DFT results

According to transition-state theory on optB88-vdW//r2SCAN+rVV10, the reaction C5H13O2Si* + H2 → C5H14O2Si + H* at a full inhibitor layer of trimethoxy(propyl)silane (bound by Si(nPr)(OMe)3 + H* → SiC5H13O2* + CH4O; 2.0 per nm²) on a-TiO2 (4.1 OH/nm²) (1.46 nm² surface unit cell, gas-phase pressure of 10 Pa) (remark: r2SCAN+rVV10 missed its lab check on layers' densities and losses; one patch of a glass that a learned potential made) has a log10 of the rate constant of the reaction from the adsorbed state in s⁻¹ (250 °C) of -10.3. According to PBE0-D3(BJ)//ωB97X-D3(BJ), the gas-phase dissociative electron attachment e⁻ + MnMe(CO)2 → MnMe(CO)⁻ + CO (remark: not checked against measurements) has a thermochemical threshold energy at 0 K of 0.09 eV. According to PBEsol, a 2-atom Al cluster on 4H-SiC(0001), with one H on each top Si atom (lowest form found, unreacted with the surface) (remark: the same calculation in r2SCAN+rVV10 missed its lab check) has a binding energy per atom against isolated adatoms (positive if bound) of 0.61 eV, an energy to detach one atom as an isolated adatom of 1.21 eV, an energy per atom relative to the bulk metal of 2.64 eV and a binding energy per atom against free atoms (positive if bound) of 1.17 eV. At the LAK on r2SCAN geometries level, an O atom (bonded to 2 In, 1 Ga and 1 Zn; 3.13 Å from the defect) at an O vacancy (charge 0; the missing O was bonded to 1 In and 2 Ga; nearest metals Ga at 1.4 Å, Ga at 1.7 Å, In at 2.3 Å, Ga at 3.5 Å and Zn at 3.6 Å) in amorphous InGaZnO_x (In/Ga/Zn molar ratio 2/3/1) (remark: such values missed their lab check; a learned potential made the glass) shows a quadrupole coupling C_Q of ¹⁷O of 2.57 MHz. At the LAK on r2SCAN geometries level, an In atom (bonded to 5 O and 1 H; to 6 O without the defect; 2.04 Å from the defect) at an O vacancy holding one H (charge +1; as H on metal; the missing O was bonded to 2 In and 1 Ga; nearest metals Ga at 1.8 Å, In at 2.1 Å, In at 2.2 Å, Ga at 3.1 Å and Ga at 3.2 Å) in amorphous InGaZnO_x (In/Ga/Zn molar ratio 1/3/2) (remark: such values missed their lab check, which had only other elements; a learned potential made the glass; the sign means little, as η is near 1) shows a quadrupole coupling C_Q of ¹¹⁵In of -125 MHz. At the r2SCAN level, monoclinic Ga2O3 (β phase, C2/m) with a substitutional Ti density of 9.5×10²⁰/cm³ (2.5% of the Ga lattice sites) (neutral dopant in a periodic supercell, site coordinated by 6 O, undoped r2SCAN lattice parameters, without SOC) (remark: not checked against measurements; dopant states pin the Fermi level, so the carrier count is an estimate) shows a dopant scattering potential for electrons (rms matrix element times cell volume, between states 0.67 Å⁻¹ apart and 1.19 eV from the band edge) of 31 eV Å³. At the rev-vdW-DF2 level, RuCl4 on the Ru/Si-terminated CsCl-type RuSi(110) surface (remark: this method missed its lab check) shows an adsorption energy (negative if bound) of -4.35 eV and a formation energy (against Ru(s), HCl(g) and H2(g)) of -2.43 eV. At the optB88-vdW//rev-vdW-DF2 level, the reaction CH2OH* → HCHO* + H* on Si-terminated MnP-type RhSi(011) (axes b < a < c) (remark: the same calculation in rev-vdW-DF2 missed its lab check) shows an activation barrier from the adsorbed reactant of 0.69 eV. According to HSE06 on r2SCAN+rVV10 geometries, polar orthorhombic (Pca21) HfO2 ((111) film at -1% biaxial strain, uniform polarization reversal with oxygen crossing the cation planes, through Pbcm) has a calculated band gap (at the transition state) of 5.91 eV. According to HSE06, B_Ga–N_i in gallium nitride (GaN) (lowest-energy structure taken separately for each charge) (remark: not checked against measurements) has a change in formation energy at a hydrostatic volume change of -1.5% (charge 0) of -33 meV, a change in formation energy at a hydrostatic volume change of +1.5% (charge 0) of 30 meV, a change in formation energy at -2% biaxial strain in the (001) plane (charge 0) of 69 meV, a change in formation energy at +2% biaxial strain in the (001) plane (charge 0) of -112 meV, a change in formation energy at -1% strain under uniaxial stress along [100] in the most favourable orientation (charge 0) of -94 meV and a change in formation energy at +1% strain under uniaxial stress along [100] in the most favourable orientation (charge 0) of -72 meV. According to ωB97M-V//r2SCAN+rVV10, the reaction BuSH → SBu* + H* (by S-H scission; BuSH = butanethiol) on hydroxylated (-111) surface of monoclinic ZrO2, with 4.5 bridging OH groups per nm² (supercell area of 1.33 nm²) (remark: r2SCAN+rVV10 missed its lab check on barriers) has a transition-state energy (relative to the separated reactants) of -0.86 eV. According to HSE06, Zr2Ni3Si4 (Cmce) (r2SCAN structure, axes a < c < b) has a product ρλ of resistivity and mean free path (constant mean free path, along a) of 15.0 ×10⁻¹⁶ Ω m², a product ρλ of resistivity and mean free path (constant mean free path, along b) of 39.5 ×10⁻¹⁶ Ω m², a product ρλ of resistivity and mean free path (constant mean free path, along c) of 18.5 ×10⁻¹⁶ Ω m² and a product ρλ of resistivity and mean free path (constant mean free path, from the conductivity's mean over directions) of 20.5 ×10⁻¹⁶ Ω m².